First-principles data

- ordered In₀.₅Al₀.₅As₀.₈₇₅Sb₀.₁₂₅ [Pm]: DFT (PBE) (remark: doubtful: the gap is so narrow that the bands may be inverted) orientationally averaged effective hole mass (harmonic average) 0.075 m_e